Computed values

Crystal  Case  Theory  Remark  Result
bare β-Ga2O3(010)  Cl atom (bonded to 2 Ga of the surface) of the adsorbed product of the step MoO2Cl2 → MoO2Cl* + Cl*, coverage 0.73 per nm²  r2SCAN ΔSCF on r2SCAN+rVV10 geometries  its lab check passed, but had no case like this; the surface is metastable, as it has a lower form; the product may have lower forms  Cl 2p3/2 binding energy (referenced to the vacuum level of the adsorbate-free surface, calibrated to one measured line) 205.45 eV
amorphous In-Ga-Zn oxide (In:Ga:Zn = 5:1:3)  H atom (neighbours In at 1.81 Å (which has 5 O), In at 2.29 Å (5 O), In at 2.42 Å (5 O); nearest O at 2.44 and 2.63 Å) at interstitial H (charge -1; as H on metal; nearest metals In at 1.8 Å, In at 2.3 Å, In at 2.4 Å, Zn at 2.7 Å and In at 3.4 Å)  DFT (r2SCAN)  such values missed their lab check, which had only other elements; a learned potential made the glass; usually not the lowest form at this charge; includes a lasting rearrangement of the glass  nuclear quadrupole coupling constant C_Q of ²H 0.048 MHz; electric-field-gradient (EFG) asymmetry η 0.37